Relaxed structures from a DFT study of Ge on Si's site near the interface of HfO2/SiO2 on Si(001)

They can include metastable forms and reference structures, such as a clean host or a free molecule. Learned potentials proposed many of the starting structures, and made any amorphous part.

A periodic cell (GeH4Hf33O130Si121), relaxed in r2SCAN:
289
Lattice="10.8885 0 0 0 10.8885 0 1.0762 -0.3654 37.9438" pbc="T T T"
O 2.868 2.753 0.151
O 8.329 8.136 0.199
Si 9.482 9.283 0.243
Si 4.053 3.873 0.268
Si 1.609 1.749 0.412
Si 2.025 7.061 0.356
Si 4.122 9.405 0.4
Si 7.219 6.985 0.482
Si 7.534 1.815 0.552
Si 9.206 3.599 0.589
Si 0.265 8.167 1.524
Si 2.849 0.071 1.602
Si 5.698 2.803 1.635
Si 8.512 0.042 1.701
Si 3.054 5.485 1.708
Si 5.653 8.216 1.729
Si 0.121 2.788 1.847
Si 8.333 5.405 1.784
Si 4.294 1.403 2.96
Si 9.807 6.82 2.982
Si 1.548 9.553 2.984
Si 7.055 9.599 3.03
Si 6.947 4.129 3.143
Si 1.583 4.185 3.058
Si 4.362 6.83 3.119
Si 9.801 1.321 3.188
Si 5.652 0.056 4.37
Si 8.365 2.737 4.432
Si 2.952 2.766 4.363
Si 0.237 5.52 4.428
Si 2.932 8.218 4.375
Si 8.427 8.194 4.354
Si 0.28 -0.025 4.482
Si 5.669 5.494 4.522
Si 1.629 1.402 5.778
Si 6.995 1.397 5.774
Si 4.273 4.11 5.791
Si 9.752 4.126 5.764
Si 1.587 6.878 5.773
Si 7.081 6.867 5.792
Si 9.756 9.528 5.785
Si 4.305 9.576 5.751
Si 8.384 0.036 7.097
Si 0.235 2.763 7.117
Si 5.649 2.76 7.14
Si 2.933 5.506 7.12
Si 5.685 8.226 7.122
Si 2.974 0.051 7.154
Si 8.416 5.487 7.158
Si 0.227 8.194 7.16
Si 4.322 1.413 8.536
Si 9.739 1.397 8.463
Si 7.019 4.118 8.49
Si 1.582 4.153 8.475
Si 4.315 6.847 8.476
Si 9.766 6.847 8.54
Si 1.592 9.566 8.498
Si 7.047 9.593 8.485
Si 11.078 0.024 9.827
Si 8.372 2.742 9.842
Si 2.948 2.823 9.843
Si 5.667 5.487 9.847
Si 5.716 0.055 9.869
Si 11.131 5.478 9.88
Si 2.978 8.215 9.852
Si 8.391 8.243 9.865
Si 1.55 1.428 11.105
Si 9.718 4.113 11.185
Si 1.616 6.859 11.219
Si 7.005 6.881 11.189
Si 4.375 9.568 11.206
Si 7.056 1.393 11.281
Si 4.323 4.151 11.255
Si 9.729 9.596 11.274
Si 2.989 0.135 12.397
Si 11.035 2.685 12.498
Si 8.388 5.544 12.503
Si 5.686 2.77 12.619
Si 2.985 5.548 12.619
Si 5.707 8.208 12.645
Si 11.144 8.227 12.568
Si 8.357 0.02 12.724
Si 1.548 4.07 13.727
Si 1.686 9.668 13.746
Si 4.313 1.357 13.923
Si 7.036 4.219 13.9
Si 9.771 6.859 13.906
Si 9.734 1.388 14.062
Si 4.276 6.947 14.081
Si 7.039 9.516 14.158
Si 2.661 2.549 15.073
Si 10.964 5.235 15.072
Si 0.578 0.231 15.193
Si 8.639 3.146 15.216
Si 3.324 8.836 15.202
Si 5.139 10.451 15.232
Si 5.93 5.792 15.283
Si 8.301 7.881 15.452
O 1.604 1.428 15.634
O 9.84 4.167 15.688
O 7.106 6.811 15.772
H 0.888 5.877 16.128
O 3.122 3.353 16.415
H 5.396 -0.008 16.637
O 7.773 2.757 16.572
O 11.245 10.264 16.575
O 5.365 5.254 16.738
O 2.578 8.71 16.679
O 9.016 8.093 16.923
Si 1.362 9.393 17.531
Si 2.607 3.399 17.947
O 10.127 5.877 17.899
O 1.078 3.949 18.041
Si 9.921 7.468 18.132
Si 7.847 2.88 18.165
O 11.351 8.214 18.169
Si 5.215 4.918 18.27
O 2.745 1.947 18.601
O 9.273 3.498 18.591
O 3.754 4.359 18.632
O 6.528 3.845 18.728
Si 10.572 4.519 18.67
O 2.011 10.308 18.683
O 7.457 1.522 18.866
Si 2.094 0.799 19.54
O 5.673 5.93 19.48
O 9.209 7.595 19.58
O 0.571 1.293 19.856
O 6.654 10.249 20.024
O 10.805 4.803 20.223
Si 7.493 0.729 20.297
O 9.083 0.444 20.468
Ge 6.422 4.669 20.508
O 2.929 0.616 20.881
Si 10.424 1.067 21.063
O 7.927 4.756 21.232
Si 9.156 7.75 21.183
O 5.187 3.922 21.425
O 6.914 1.576 21.535
O 7.513 7.649 21.539
O 3.367 5.812 21.648
Hf 6.147 9.213 21.584
O 9.991 8.945 21.764
O 10.141 2.45 21.925
Hf 9.917 4.473 21.92
O 4.336 8.246 21.946
O 1.632 7.794 22.015
O 2.774 3.175 22.203
Si 3.838 4.369 22.214
O 9.55 6.52 22.211
O 11.058 0.241 22.297
Si 3.097 7.265 22.334
O 7.464 10.055 22.733
O 4.976 10.603 22.655
Hf 3.212 0.985 22.814
Hf 11.504 9.183 23.091
O 11.41 4.82 23.18
O 2.495 9.94 23.34
Hf 7.654 6.541 23.368
Hf 6.657 0.814 23.461
O 4.853 2.034 23.69
O 1.601 1.772 23.782
O 6.492 4.954 23.778
O 3.838 4.63 23.853
Hf 10.476 1.487 23.984
O 8.459 1.984 23.967
O 8.921 4.793 23.972
O 3.34 7.234 24.028
O 5.941 7.542 23.954
Hf 1.902 3.754 24.242
Hf 4.349 9.243 24.174
O 11.481 7.77 24.62
O 10.658 10.547 24.735
Hf 10.464 5.984 24.776
O 8.741 7.383 24.79
Hf 7.518 3.541 25.004
Hf 5.07 5.919 24.968
O 6.033 10.123 24.982
O 3.624 0.324 25.107
O 11.008 3.062 25.279
O 6.642 1.615 25.534
O 1.398 5.442 25.529
Hf 4.58 2.158 25.714
O 5.61 3.991 25.923
O 2.748 2.976 25.956
Hf 2.161 7.297 26.013
O 3.688 8.751 26.067
O 6.711 6.248 26.306
O 3.788 6.022 26.498
O 8.59 9.725 26.488
O 9.805 5.978 26.64
Hf 6.789 10.609 26.748
Hf 8.291 7.568 26.803
Hf 10.499 10.388 26.792
O 1.424 0.753 26.894
O 8.003 3.724 26.9
O 1.251 9.086 26.875
Hf 3.002 10.467 26.925
O 9.902 1.426 27.014
Hf 0.931 2.694 27.18
O 4.725 0.82 27.365
O 6.524 8.767 27.584
Hf 6.503 4.875 27.87
O 9.951 7.926 28.047
O 1.955 6.888 28.08
O 7.262 1.094 28.206
O 10.374 3.881 28.222
O 2.224 3.779 28.343
Hf 8.86 2.454 28.372
O 4.903 3.622 28.436
Hf 3.377 5.451 28.485
O 8.009 6.144 28.546
Hf 9.94 5.823 28.766
O 5.227 6.35 28.847
O 2.745 9.691 28.89
O 10.602 10.315 28.881
Hf 0.823 8.489 28.98
Hf 5.592 1.839 29.195
O 0.919 1.848 29.368
O 7.293 3.446 29.398
Hf 5.773 8.286 29.398
O 5.405 10.44 29.676
O 3.721 1.471 29.898
O 11.067 6.908 30.123
Hf 2.361 2.945 30.208
O 9.266 1.857 30.278
O 2.932 5.092 30.387
O 7.383 8.17 30.39
Hf 3.602 10.327 30.526
Hf 10.89 0.468 30.589
O 9.528 4.644 30.755
O 4.399 8.431 30.898
O 0.902 9.34 30.893
O 5.845 2.478 31.237
Hf 7.918 3.221 31.384
O 1.942 0.834 31.618
O 1.057 3.677 31.653
Si 10.575 4.484 31.965
Si 7.71 8.385 31.955
O 3.497 3.354 32.085
O 7.074 4.907 32.084
Hf 11.161 7.843 32.137
O 9.169 7.823 32.227
O 9.879 0.082 32.291
O 2.392 7.191 32.266
O 7.461 9.934 32.326
Si 4.832 2.574 32.514
Hf 2.514 5.165 32.456
O 7.802 1.695 32.64
O 11.232 5.793 32.634
O 3.213 9.815 32.709
O 6.499 7.572 32.775
Si 8.404 0.235 32.928
O 4.262 1.096 32.904
Si 2.748 0.453 33
O 4.726 5.92 32.956
Hf 4.059 7.93 32.954
O 9.768 3.57 33.076
Si 6.375 5.916 33.099
O 5.445 3.296 33.846
O 11.207 8.703 33.929
O 1.933 0.76 34.328
O 2.435 5.186 34.427
O 7.191 5.816 34.514
O 8.258 0.057 34.556
Si 9.986 3.427 34.729
O 3.417 7.608 34.822
O 11.51 2.87 35.081
O 9.264 7.457 35.25
O 3.49 2.531 35.342
O 8.791 2.505 35.271
O 9.644 4.902 35.291
Si 1.96 1.946 35.442
Si 5.115 2.791 35.372
Si 2.444 6.444 35.437
Si 10.762 8.128 35.357
O 6.2 1.566 35.542
Si 8.491 6.049 35.47
Si 7.812 1.236 35.561
O 11.827 6.974 35.749
O 5.443 3.812 36.609
O 10.813 9.226 36.592
O 1.868 1.269 36.917
O 2.881 5.888 36.908
O 7.873 5.996 36.977
O 8.163 0.779 37.066
H 5.848 9.613 37.136
H 10.781 3.665 37.212
O 4.115 7.904 37.873

A periodic cell (GeH4Hf33O130Si121, charge -2), relaxed in r2SCAN:
289
Lattice="10.8885 0 0 0 10.8885 0 1.0762 -0.3654 37.9438" pbc="T T T"
O 2.893 2.735 0.181
O 8.355 8.119 0.22
Si 9.5 9.274 0.239
Si 4.071 3.865 0.277
Si 1.629 1.736 0.431
Si 2.043 7.051 0.354
Si 4.149 9.391 0.404
Si 7.236 6.975 0.493
Si 7.551 1.804 0.555
Si 9.23 3.586 0.598
Si 0.29 8.161 1.522
Si 2.878 0.057 1.607
Si 5.724 2.799 1.644
Si 8.538 0.032 1.701
Si 3.075 5.478 1.71
Si 5.679 8.209 1.74
Si 8.357 5.393 1.789
Si 0.145 2.778 1.861
Si 4.327 1.389 2.963
Si 9.838 6.807 2.98
Si 1.579 9.537 2.987
Si 7.088 9.588 3.034
Si 1.614 4.173 3.064
Si 4.389 6.816 3.121
Si 9.83 1.304 3.191
Si 6.978 4.115 3.153
Si 5.687 0.043 4.373
Si 8.401 2.72 4.435
Si 2.986 2.752 4.364
Si 0.269 5.508 4.429
Si 2.965 8.203 4.378
Si 8.461 8.181 4.354
Si 0.314 -0.04 4.483
Si 5.7 5.484 4.526
Si 1.666 1.386 5.777
Si 7.036 1.377 5.776
Si 4.308 4.094 5.793
Si 9.792 4.107 5.763
Si 1.624 6.86 5.774
Si 7.118 6.853 5.793
Si 9.793 9.51 5.785
Si 4.344 9.558 5.751
Si 3.015 0.036 7.149
Si 8.424 0.013 7.102
Si 0.277 2.747 7.119
Si 5.697 2.747 7.132
Si 2.969 5.488 7.124
Si 5.725 8.21 7.125
Si 8.456 5.468 7.152
Si 0.267 8.175 7.155
Si 4.376 1.398 8.518
Si 9.782 1.378 8.462
Si 1.622 4.133 8.485
Si 7.067 4.099 8.489
Si 4.362 6.824 8.476
Si 9.809 6.823 8.53
Si 1.637 9.545 8.487
Si 7.092 9.566 8.495
Si 11.127 0 9.814
Si 8.42 2.725 9.842
Si 3.019 2.807 9.83
Si 5.718 5.466 9.848
Si 3.024 8.197 9.842
Si 5.764 0.049 9.862
Si 11.161 5.46 9.884
Si 8.435 8.198 9.868
Si 1.626 1.402 11.064
Si 9.749 4.097 11.201
Si 1.663 6.838 11.205
Si 7.061 6.834 11.211
Si 4.429 9.55 11.186
Si 7.1 1.385 11.283
Si 4.39 4.127 11.262
Si 9.78 9.561 11.251
Si 3.043 0.108 12.379
Si 11.133 2.671 12.441
Si 3.046 5.538 12.598
Si 8.395 5.475 12.574
Si 5.762 8.201 12.623
Si 11.191 8.2 12.556
Si 8.411 -0.013 12.686
Si 5.755 2.764 12.656
Si 1.626 4.05 13.704
Si 1.744 9.639 13.725
Si 4.36 1.327 13.906
Si 9.845 1.353 13.942
Si 9.822 6.827 13.891
Si 4.337 6.944 14.041
Si 7.057 4.165 14.057
Si 7.099 9.498 14.141
Si 11.034 5.207 15.044
Si 2.728 2.533 15.072
Si 0.635 0.211 15.155
Si 8.778 3.008 15.198
Si 3.375 8.812 15.185
Si 5.193 10.427 15.216
Si 5.9 5.82 15.38
Si 8.358 7.857 15.434
O 1.649 1.416 15.585
O 9.929 4.114 15.611
O 7.161 6.798 15.724
H 0.972 5.851 16.085
O 3.215 3.319 16.394
O 8.199 2.286 16.528
O 11.29 10.253 16.533
H 5.455 -0.022 16.614
O 2.613 8.706 16.648
O 5.143 5.609 16.794
O 9.082 8.086 16.882
Si 1.4 9.392 17.514
O 6.732 3.95 17.828
O 10.234 5.887 17.857
Si 7.963 2.923 18.026
Si 2.762 3.408 17.962
O 1.256 4.041 18.035
Si 9.967 7.457 18.116
Si 5.449 4.877 18.235
O 11.384 8.23 18.156
O 9.446 3.474 18.409
O 2.736 1.925 18.567
O 4.002 4.211 18.622
Si 10.685 4.514 18.628
O 2.052 10.307 18.655
O 7.393 1.787 18.976
O 5.929 5.807 19.436
Si 2.088 0.8 19.524
O 9.21 7.611 19.527
O 11.435 1.243 19.824
O 6.573 10.436 20.007
O 10.858 4.777 20.19
Si 7.441 0.899 20.322
O 9.021 0.5 20.46
O 2.902 0.626 20.879
O 7.998 4.264 20.871
Si 10.398 1.057 21.04
Ge 6.457 5.223 21.109
Si 9.107 7.782 21.132
O 5.176 3.952 21.42
O 7.505 7.888 21.495
Hf 6.099 9.346 21.54
O 6.883 1.609 21.644
O 3.324 5.819 21.667
O 10.03 8.899 21.729
Hf 9.745 4.426 21.758
O 10.162 2.42 21.936
O 1.639 7.832 21.993
O 4.329 8.28 21.988
O 9.355 6.464 22.091
O 2.736 3.192 22.211
Si 3.851 4.361 22.196
O 11.026 0.219 22.273
Si 3.088 7.272 22.332
O 4.916 10.657 22.688
Hf 3.17 1.032 22.81
O 7.391 10.1 22.78
Hf 11.495 9.192 23.07
O 11.292 4.822 23.169
Hf 7.489 6.552 23.292
O 2.464 9.973 23.354
Hf 6.607 0.864 23.493
O 4.791 2.074 23.728
O 1.554 1.795 23.784
Hf 10.433 1.513 23.936
O 3.78 4.646 23.864
O 8.817 4.798 23.925
O 6.425 4.944 23.932
O 8.424 2.003 24.02
O 3.276 7.247 24.038
O 5.857 7.54 24.022
Hf 1.821 3.808 24.173
Hf 4.307 9.251 24.167
O 11.411 7.782 24.591
Hf 10.368 5.983 24.694
O 10.618 10.58 24.733
O 8.672 7.384 24.753
Hf 7.492 3.563 25.044
Hf 4.985 5.922 25.009
O 5.961 10.13 25.024
O 3.566 0.355 25.138
O 10.938 3.067 25.271
O 1.305 5.465 25.508
O 6.581 1.643 25.573
Hf 4.502 2.204 25.723
O 2.665 3.015 25.944
O 5.543 4.006 26.042
Hf 2.067 7.309 25.984
O 3.61 8.76 26.063
O 6.621 6.287 26.384
O 3.686 6.035 26.526
O 8.54 9.743 26.476
O 9.717 5.977 26.602
Hf 6.751 -0.249 26.748
Hf 8.236 7.565 26.738
Hf 10.446 10.413 26.762
O 1.374 0.774 26.929
O 1.185 9.106 26.87
Hf 2.958 10.486 26.915
O 9.851 1.442 27.042
O 7.95 3.746 26.955
Hf 0.879 2.722 27.127
O 4.656 0.866 27.401
O 6.473 8.808 27.608
Hf 6.434 4.892 27.91
O 9.9 7.929 28.018
O 1.842 6.884 28.077
O 7.21 1.106 28.242
O 10.333 3.892 28.23
O 2.163 3.795 28.348
Hf 8.813 2.472 28.384
Hf 3.298 5.481 28.488
O 4.822 3.658 28.551
O 7.967 6.133 28.58
Hf 9.894 5.847 28.712
O 5.146 6.383 28.876
O 2.696 9.674 28.888
O 10.543 10.322 28.891
Hf 11.646 8.505 28.961
Hf 5.53 1.843 29.205
O 0.875 1.858 29.422
O 7.235 3.442 29.435
Hf 5.731 8.309 29.398
O 5.334 10.439 29.705
O 3.665 1.464 29.943
O 10.98 6.938 30.133
Hf 2.326 2.962 30.198
O 9.212 1.849 30.304
O 2.839 5.13 30.405
O 7.338 8.19 30.41
Hf 3.521 10.316 30.53
Hf 10.842 0.473 30.587
O 9.488 4.611 30.795
O 4.353 8.431 30.924
O 0.888 9.344 30.895
O 5.818 2.443 31.274
Hf 7.88 3.212 31.386
O 1.899 0.815 31.662
O 1.036 3.663 31.687
Si 10.547 4.465 31.985
Si 7.671 8.401 31.968
O 3.485 3.379 32.082
O 7.044 4.903 32.113
Hf 11.121 7.838 32.108
O 9.849 0.073 32.313
O 2.35 7.196 32.293
O 9.13 7.846 32.258
O 7.417 9.948 32.357
Si 4.796 2.576 32.53
Hf 2.472 5.167 32.452
O 11.197 5.79 32.637
O 7.788 1.71 32.694
O 6.471 7.578 32.8
O 3.197 9.817 32.754
Si 8.38 0.24 32.945
Hf 4.029 7.932 32.949
Si 2.713 0.449 33.029
O 4.212 1.123 32.975
O 4.702 5.924 32.983
O 9.772 3.56 33.128
Si 6.35 5.922 33.114
O 5.418 3.301 33.866
O 11.195 8.686 33.931
O 1.908 0.752 34.371
O 2.402 5.18 34.441
O 7.175 5.821 34.535
O 8.247 0.05 34.581
Si 9.981 3.425 34.764
O 3.4 7.61 34.844
O 11.501 2.868 35.14
O 8.792 2.5 35.328
O 9.629 4.897 35.335
O 9.253 7.454 35.277
O 3.477 2.532 35.391
Si 5.103 2.789 35.383
Si 2.43 6.442 35.438
Si 10.757 8.12 35.354
Si 1.95 1.94 35.472
Si 8.477 6.048 35.481
Si 7.804 1.233 35.577
O 6.191 1.568 35.569
O 11.816 6.972 35.784
O 5.443 3.811 36.623
O 10.808 9.226 36.594
O 2.88 5.88 36.914
O 1.873 1.255 36.952
O 7.861 5.999 36.997
O 8.148 0.762 37.087
H 5.877 9.597 37.141
H 10.818 3.666 37.233
O 4.147 7.886 37.882

A periodic cell (GeH4Hf33O130Si121), relaxed in HSE06:
289
Lattice="10.8885 0 0 0 10.8885 0 1.0762 -0.3654 37.9438" pbc="T T T"
O 2.858 2.723 0.162
O 8.321 8.113 0.216
Si 4.036 3.845 0.292
Si 9.466 9.263 0.266
Si 1.599 1.725 0.425
Si 2.008 7.051 0.374
Si 4.105 9.39 0.425
Si 7.203 6.972 0.499
Si 7.512 1.795 0.579
Si 9.178 3.571 0.62
Si 0.245 8.144 1.543
Si 2.829 0.05 1.622
Si 8.487 0.014 1.714
Si 5.674 2.777 1.659
Si 3.03 5.46 1.715
Si 5.634 8.194 1.743
Si 8.307 5.384 1.8
Si 0.103 2.759 1.855
Si 4.271 1.377 2.978
Si 9.785 6.793 2.994
Si 1.528 9.529 2.997
Si 7.034 9.572 3.044
Si 1.561 4.158 3.065
Si 4.342 6.801 3.124
Si 9.783 1.291 3.191
Si 6.925 4.104 3.157
Si 5.629 0.026 4.378
Si 2.926 2.74 4.37
Si 8.348 2.705 4.431
Si 0.213 5.488 4.433
Si 2.912 8.188 4.378
Si 8.403 8.165 4.361
Si 5.643 5.466 4.529
Si 0.256 10.834 4.489
Si 1.604 1.373 5.778
Si 6.978 1.365 5.772
Si 4.248 4.082 5.793
Si 9.73 4.091 5.763
Si 1.565 6.846 5.772
Si 7.056 6.836 5.795
Si 4.282 9.542 5.753
Si 9.731 9.497 5.787
Si 2.948 0.018 7.147
Si 8.358 -0.001 7.099
Si 0.21 2.728 7.117
Si 5.632 2.73 7.126
Si 2.906 5.473 7.12
Si 5.658 8.191 7.123
Si 8.39 5.449 7.15
Si 0.202 8.16 7.151
Si 4.307 1.382 8.511
Si 9.712 1.362 8.46
Si 1.557 4.116 8.472
Si 6.994 4.083 8.482
Si 4.288 6.811 8.475
Si 9.739 6.809 8.523
Si 1.565 9.531 8.485
Si 7.022 9.55 8.485
Si 5.688 0.026 9.848
Si 11.05 -0.018 9.813
Si 8.342 2.707 9.833
Si 2.943 2.786 9.82
Si 5.641 5.448 9.84
Si 2.945 8.182 9.839
Si 11.096 5.443 9.864
Si 8.362 8.184 9.857
Si 1.549 1.384 11.06
Si 4.306 4.109 11.249
Si 9.683 4.085 11.17
Si 1.577 6.823 11.197
Si 6.98 6.824 11.194
Si 4.347 9.54 11.177
Si 9.698 9.542 11.25
Si 7.021 1.356 11.266
Si 2.959 0.088 12.38
Si 11.045 2.656 12.423
Si 8.341 5.474 12.531
Si 5.666 2.728 12.623
Si 2.957 5.519 12.583
Si 5.673 8.187 12.607
Si 11.101 8.176 12.556
Si 8.321 -0.037 12.682
Si 1.521 4.046 13.689
Si 1.659 9.609 13.724
Si 4.273 1.314 13.904
Si 9.763 1.331 13.926
Si 9.72 6.821 13.906
Si 7.013 4.132 13.961
Si 4.246 6.928 14.02
Si 6.994 9.477 14.135
Si 2.615 2.517 15.037
Si 10.922 5.187 15.043
Si 0.548 0.186 15.141
Si 8.696 2.992 15.166
Si 5.856 5.76 15.248
Si 3.271 8.781 15.198
Si 5.087 10.402 15.209
Si 8.229 7.84 15.448
O 1.558 1.391 15.567
O 9.82 4.098 15.639
O 7.047 6.759 15.743
H 0.81 5.813 16.134
O 3.037 3.315 16.384
O 8.087 2.277 16.501
O 11.203 10.261 16.547
H 5.363 -0.056 16.609
O 5.117 5.317 16.626
O 2.49 8.669 16.668
O 8.903 8.091 16.934
Si 1.288 9.38 17.52
Si 2.573 3.39 17.929
Si 7.856 2.756 18.027
O 1.06 3.998 18.047
O 10.039 5.938 18.003
O 6.477 3.604 18.052
Si 5.279 4.689 18.089
Si 9.786 7.527 18.186
O 11.221 8.271 18.204
O 9.24 3.493 18.472
O 2.662 1.918 18.564
O 3.799 4.236 18.593
Si 10.509 4.515 18.641
O 1.969 10.279 18.68
O 7.497 1.504 18.953
O 5.828 5.742 19.197
Si 2.066 0.775 19.518
O 9.011 7.78 19.618
O 0.563 1.276 19.894
O 6.677 10.101 19.971
O 10.749 4.739 20.211
Si 7.544 0.569 20.254
O 9.133 0.275 20.474
Ge 6.372 5.165 20.754
O 2.93 0.61 20.866
O 7.904 4.443 21.032
Si 10.404 1.043 21.073
Si 9.195 8.009 21.219
Hf 6.013 8.83 21.301
O 5.218 4.034 21.426
O 6.411 6.723 21.539
O 7.068 1.232 21.638
O 10.384 8.935 21.605
O 3.304 5.778 21.675
Hf 9.751 4.483 21.829
O 10.069 2.427 21.924
O 4.174 8.252 21.91
O 9.291 6.584 22.049
O 7.872 8.611 22.051
O 2.79 3.169 22.206
Si 3.863 4.358 22.211
O 1.581 7.706 22.161
O 11.057 0.281 22.346
Si 3.043 7.2 22.385
O 5.415 10.284 22.584
Hf 3.125 1.044 22.788
Hf 0.709 9.235 23.133
O 11.294 4.84 23.172
O 2.599 9.969 23.291
Hf 7.588 6.67 23.353
Hf 6.575 0.872 23.526
O 4.877 1.95 23.58
O 1.586 1.814 23.764
O 6.474 5.028 23.804
O 3.834 4.603 23.863
Hf 10.439 1.547 23.967
O 8.409 2.004 24.008
O 8.861 4.896 23.958
O 3.366 7.215 24.058
O 5.892 7.629 24.081
Hf 4.456 9.207 24.135
Hf 1.838 3.833 24.201
O 11.481 7.833 24.669
O 10.637 10.61 24.742
Hf 10.435 6.044 24.757
O 8.755 7.468 24.801
O 6.23 10.174 24.894
Hf 7.505 3.629 25.015
Hf 5.046 5.924 24.991
O 3.717 0.341 25.078
O 10.998 3.08 25.273
O 6.574 1.695 25.529
O 1.383 5.491 25.488
Hf 4.539 2.201 25.714
O 2.715 3.016 25.916
O 5.591 4.022 25.923
Hf 2.17 7.325 26.023
O 3.714 8.788 26.033
O 6.717 6.269 26.324
O 3.771 6.038 26.519
O 8.611 9.778 26.537
O 9.788 6.003 26.627
Hf 6.828 -0.234 26.758
Hf 8.308 7.594 26.797
Hf 10.533 10.434 26.797
O 1.459 0.781 26.865
O 7.987 3.76 26.915
O 1.287 9.127 26.883
Hf 3.023 10.481 26.919
O 9.933 1.462 27.051
Hf 0.939 2.719 27.176
O 4.698 0.907 27.355
O 6.506 8.832 27.566
Hf 6.517 4.928 27.9
O 9.98 7.942 28.034
O 1.96 6.914 28.08
O 7.262 1.148 28.187
O 10.386 3.92 28.215
O 2.24 3.797 28.336
Hf 8.873 2.504 28.384
O 4.914 3.687 28.462
Hf 3.387 5.474 28.502
O 8.025 6.184 28.558
Hf 9.957 5.864 28.762
O 5.226 6.405 28.853
O 2.778 9.728 28.883
O 10.628 10.334 28.877
Hf 0.84 8.517 28.984
Hf 5.598 1.889 29.206
O 0.926 1.875 29.366
O 7.3 3.473 29.415
Hf 5.772 8.344 29.397
O 5.409 10.496 29.657
O 3.733 1.519 29.905
O 11.074 6.941 30.119
Hf 2.358 2.978 30.215
O 9.269 1.877 30.273
O 2.911 5.11 30.387
O 7.382 8.228 30.382
Hf 3.614 10.378 30.532
Hf 10.895 0.492 30.589
O 9.545 4.654 30.771
O 4.421 8.494 30.904
O 0.909 9.364 30.89
O 5.857 2.5 31.25
Hf 7.93 3.246 31.404
O 1.946 0.855 31.612
O 1.068 3.696 31.672
Si 7.721 8.415 31.948
Si 10.588 4.502 31.984
O 3.513 3.39 32.075
O 7.078 4.925 32.099
Hf 11.169 7.869 32.147
O 9.18 7.852 32.199
O 9.885 0.102 32.284
O 2.408 7.219 32.264
O 7.474 9.957 32.334
Si 4.833 2.599 32.52
Hf 2.525 5.194 32.467
O 7.823 1.713 32.639
O 11.249 5.819 32.626
O 3.213 9.845 32.705
O 6.519 7.594 32.764
Si 8.418 0.254 32.935
O 4.253 1.119 32.883
Si 2.743 0.478 33
O 4.741 5.96 32.958
Hf 4.066 7.961 32.966
O 9.787 3.596 33.097
Si 6.389 5.946 33.106
O 5.433 3.303 33.86
O 11.189 8.714 33.94
O 1.924 0.783 34.32
O 2.449 5.218 34.427
O 7.195 5.845 34.519
O 8.272 0.073 34.557
Si 9.995 3.438 34.755
O 3.427 7.631 34.823
O 11.517 2.882 35.103
O 3.491 2.521 35.347
O 8.803 2.505 35.274
O 9.634 4.906 35.31
O 9.268 7.457 35.258
Si 5.115 2.784 35.387
Si 2.455 6.468 35.445
Si 10.759 8.136 35.373
O 6.209 1.568 35.527
Si 1.96 1.946 35.459
Si 8.488 6.059 35.489
Si 7.82 1.244 35.571
O 11.838 6.993 35.738
O 5.436 3.785 36.633
O 10.803 9.215 36.616
O 1.873 1.25 36.918
O 2.878 5.902 36.909
O 7.861 6.001 36.984
O 8.154 0.79 37.074
H 10.731 3.622 37.232
H 5.827 9.597 37.158
O 4.095 7.896 37.901
